InGeSbTe4 (I-4m2)
functional: HSE
calculated energy gap: 0.00 eV

Cd2SSe (Cm)
functional: HSE06@PBE
calculated energy gap: 1.69 eV

In$_{3}$P$_{2}$As (P3m1, No. 156), (0001)-plane biaxial strain: -0.5%
functional: r²SCAN
V/N: 26.4 Å³/atom

GeSc$_{4}$Te$_{7}$ (P$\bar{3}$m1, No. 164)
functional: rVV10
E$_{f}$: -0.96 eV per atom